Computed values

formula & space group & theory & V/N [Å^3/atom] \\
\hline
Cu2Ru5Hf & Pbcm & DFT (r2SCAN) & 14.0 \\
AlNbTi4 & Cmmm & DFT (r2SCAN) & 17.0 \\
Nb3C3Sb & P4/mmm & DFT (r2SCAN) & 14.1 \\
Ir4CoMn3 & P6_3/mmc & DFT (r2SCAN) & 13.6 \\
HfCuF2 & I-4 & DFT (r2SCAN) & 12.9 \\
Mn3BaS4 & P2/c & DFT (r2SCAN) & 25.3 \\
Al2Pt4PdY & I4/mmm & DFT (r2SCAN) & 15.8 \\
Ta2BeO6 & R32 & DFT (r2SCAN) & 11.0 \\
W5Nb3Mg2 & Cmcm & DFT (r2SCAN) & 17.9 \\
Ga4CoMn & P4/mmm & DFT (r2SCAN) & 14.6 \\
Sr5C2Te & Cmmm & DFT (r2SCAN) & 31.3 \\
Sn5GaSr & P3m1 & DFT (r2SCAN) & 32.4 \\
TaTiTbN4 & P4/nmm & DFT (r2SCAN) & 12.3 \\
CoAcO3 & Pm-3m & r²SCAN+U & 12.1 \\
SrCuZnF7 & P21/c & hybrid DFT (HSE06) & 12.9 \\
HfRhAg2O5 & P1 & DFT (r2SCAN) & 12.9 \\